With DFT (r2SCAN), we obtain for orthorhombic MnCdS$_{2}$ (space group No. 25) (remark: not the ground state) a hole effective mass (harmonic mean over directions) of 0.439 mₑ and a max. atomic spin moment m$_{s}$ of 4.447 μ_B.

Calculations on Y3BiO2S4 (space group Cm) with DFT (r2SCAN) yield a hole effective mass (harmonic mean over directions) of 1.512 mₑ and a highest phonon frequency at q = 0 for the cell used in the calculation of 530.9 1/cm.

With DFT-PBEsol, we obtain for orthorhombic Li$_{4}$RbCsAs$_{2}$ (space group No. 25) (remark: doubtful) a hole effective mass (harmonic mean over directions) of 0.383 mₑ.

With TASK, we obtain for trigonal SnSi$_{5}$ (space group No. 156) a hole effective mass (harmonic mean over directions) of 0.188 mₑ.

Calculations on monoclinic AgCu$_{2}$K$_{3}$C$_{6}$ (space group No. 12) with DFT (r2SCAN) yield a hole effective mass (harmonic mean over directions) of 1.119 mₑ, a highest phonon frequency at q = 0 for the cell used in the calculation of 1999 1/cm and an enthalpy of mixing ΔH$_{mix}$ from the P4/mmm end members KCuC$_{2}$ and KAgC$_{2}$ of 1.100 meV atom⁻¹.

Calculations on tetragonal CaSrB$_{4}$C$_{4}$ (space group No. 97) with PBEsol+D3 yield a hole effective mass (harmonic mean over directions) of 0.517 mₑ and an enthalpy of mixing ΔH$_{mix}$ from the I4/mcm end members CaB$_{2}$C$_{2}$ and SrB$_{2}$C$_{2}$ of 13.16 meV atom⁻¹.

Calculations on tetragonal B$_{3}$N$_{2}$P (space group No. 119) with DFT (LDA) (remark: doubtful) yield a hole effective mass (harmonic mean over directions) of 0.275 mₑ.

Calculations on tetragonal Al$_{4}$AsSb$_{3}$ (space group No. 121) with EV93 yield a hole effective mass (harmonic mean over directions) of 0.218 mₑ.

Calculations on trigonal Ag$_{2}$NaCsSe$_{2}$ (space group No. 164) with DFT (r2SCAN) yield a hole effective mass (harmonic mean over directions) of 0.190 mₑ.

Calculations on AuZrPO5 (space group C2/c) with DFT-PBEsol (remark: doubtful) yield a hole effective mass (harmonic mean over directions) of 3.383 mₑ.

Calculations on Sr2CuAg3Te4 (space group C222) with DFT (r2SCAN) yield a hole effective mass (harmonic mean over directions) of 0.473 mₑ, a highest phonon frequency at q = 0 for the cell used in the calculation of 135.2 1/cm and an enthalpy of mixing ΔH$_{mix}$ from the I4/mmm end members SrAg$_{2}$Te$_{2}$ and SrCu$_{2}$Te$_{2}$ of 18.79 meV atom⁻¹.

With DFT (r2SCAN), we obtain for CsRbSbF5 (space group Amm2) (remark: doubtful) a hole effective mass (harmonic mean over directions) of 7.867 mₑ.

Calculations on cubic HfSrF$_{6}$ (space group No. 225) with DFT (LDA) (remark: doubtful) yield a hole effective mass (harmonic mean over directions) of 5.884 mₑ.

Calculations on rhombohedral Zn$_{2}$Pb$_{3}$Se$_{2}$Te$_{3}$ (space group No. 160) with LDA+U (remark: doubtful: the gap is so narrow that the bands may be inverted) yield a hole effective mass (harmonic mean over directions) of 0.334 mₑ.

Calculations on rhombohedral Ir$_{4}$P$_{4}$Te$_{3}$S (space group No. 146) with DFT (r2SCAN) yield a hole effective mass (harmonic mean over directions) of 0.390 mₑ, a highest phonon frequency at q = 0 for the cell used in the calculation of 403.2 1/cm and an enthalpy of mixing ΔH$_{mix}$ from the P213 end members IrPTe and IrPS of 63.25 meV atom⁻¹.

With DFT-PBEsol, we obtain for Tl4H2SeSBr2 (space group Pm) a hole effective mass (harmonic mean over directions) of 0.476 mₑ, a highest phonon frequency at q = 0 for the cell used in the calculation of 2490 1/cm and an enthalpy of mixing ΔH$_{mix}$ from the P21/m end members Tl$_{2}$HSBr and Tl$_{2}$HSeBr of 1.000 meV atom⁻¹.

Calculations on monoclinic Zr$_{2}$Li$_{4}$Se$_{3}$S$_{3}$ (space group No. 8) with DFT-PBEsol yield a hole effective mass (harmonic mean over directions) of 0.597 mₑ.

With PBEsol+D3(BJ), we obtain for monoclinic CdMgH$_{2}$O$_{2}$F$_{2}$ (space group No. 6) (remark: doubtful) a hole effective mass (harmonic mean over directions) of 1.860 mₑ.

With DFT (r2SCAN), we obtain for trigonal RhRbS$_{2}$ (space group No. 164) a hole effective mass (harmonic mean over directions) of 1.297 mₑ.

With WC, we obtain for SrAg2S2 (space group P-3m1) a hole effective mass (harmonic mean over directions) of 0.320 mₑ.

Calculations on triclinic Ga$_{3}$AlSe$_{8}$ (space group No. 1) with rVV10 yield a hole effective mass (harmonic mean over directions) of 1.062 mₑ, a G$_{VRH}$ of 12.08 GPa, a polycrystalline Young's modulus (Hill) of 30.94 GPa, a highest phonon frequency at q = 0 for the cell used in the calculation of 390.4 1/cm, an enthalpy of mixing ΔH$_{mix}$ from the P$\bar{1}$ end members GaSe$_{2}$ and AlSe$_{2}$ of 1.105 meV atom⁻¹ and a ν$_{VRH}$ of 0.281.

Calculations on Pb3ZnSe2Te2 (space group Amm2) with DFT (r2SCAN) (remark: doubtful) yield a hole effective mass (harmonic mean over directions) of 0.901 mₑ.

Calculations on tetragonal Hg$_{2}$CdMgS$_{4}$ (space group No. 121) with DFT-PBEsol yield a hole effective mass (harmonic mean over directions) of 0.244 mₑ, a G$_{VRH}$ of 16.50 GPa, a polycrystalline Young's modulus (Hill) of 45.33 GPa, a c$_{11}$ of 72.74 GPa and a c$_{12}$ of 54.59 GPa.

With DFT-PBEsol, we obtain for tetragonal SnAg$_{2}$CaTe$_{4}$ (space group No. 121) a hole effective mass (harmonic mean over directions) of 0.242 mₑ.

Calculations on rhombohedral InBNP (space group No. 160) with SCAN+rVV10 (remark: doubtful: the gap is so narrow that the bands may be inverted) yield a hole effective mass (harmonic mean over directions) of 0.241 mₑ.

Calculations on CdPb3SSeTe2 (space group Cm) with DFT (LDA) yield a hole effective mass (harmonic mean over directions) of 0.077 mₑ, a G$_{VRH}$ of 21.39 GPa, a polycrystalline Young's modulus (Hill) of 53.54 GPa, a ν$_{VRH}$ of 0.252 and a polycrystalline P-wave velocity of 2.862 km/s.

With DFT (r2SCAN), we obtain for monoclinic CdCu$_{2}$SiS$_{4}$ (space group No. 7) a hole effective mass (harmonic mean over directions) of 0.731 mₑ.

With optB88-vdW, we obtain for monoclinic AgK$_{3}$Br$_{3}$I (space group No. 8) (remark: doubtful) a hole effective mass (harmonic mean over directions) of 3.352 mₑ.

Calculations on rhombohedral In$_{2}$Sc$_{3}$Lu$_{2}$N$_{7}$ (space group No. 160) with DFT-PBEsol yield a hole effective mass (harmonic mean over directions) of 0.413 mₑ, a G$_{VRH}$ of 122.5 GPa, a polycrystalline Young's modulus (Hill) of 304.0 GPa, a c$_{11}$ of 386.7 GPa and a c$_{12}$ of 108.3 GPa.

With r²SCAN+D3(BJ), we obtain for monoclinic Na$_{4}$CsH$_{5}$ (space group No. 12) a hole effective mass (harmonic mean over directions) of 1.448 mₑ.

Calculations on monoclinic ZnBeTeSe (space group No. 9) with HLE16 yield a hole effective mass (harmonic mean over directions) of 0.423 mₑ.

With DFT (r2SCAN), we obtain for orthorhombic LiK$_{3}$Rb$_{2}$O$_{2}$Te (space group No. 25) (remark: doubtful) a hole effective mass (harmonic mean over directions) of 2.589 mₑ.